{"formula": "C₁₁H₂₀AuClN₂", "sg": "C2/c, no. 15", "xc": "r2SCAN+rVV10", "electron mass (at 4° from [101]) [m_e]": 12, "electron mass (along b) [m_e]": 14, "electron mass (at 5° from [10−1]) [m_e]": 16}
{"formula": "CoAsP", "sg": "P2₁, no. 4", "xc": "DFT-r2SCAN", "electron mass (at 9° from the normal to the ab plane) [m_e]": 0.65, "electron mass (at 9° from a) [m_e]": 0.99, "electron mass (along b) [m_e]": 2.6}